Simulation summary

Calculations on the 24 Ga atoms in amorphous InGaZnO$_{4}$ cooled from the melt at 270 K/ps (defect-free, quenched sample 5) with r²SCAN (remark: not checked against measurements; a learned potential made the glass) yield a standard deviation over atoms of the initial-state Ga 1s shift of 0.23 eV, a lowest initial-state Ga 1s binding-energy shift (relative to their mean) of -0.40 eV and a highest initial-state Ga 1s binding-energy shift (relative to their mean) of 0.54 eV.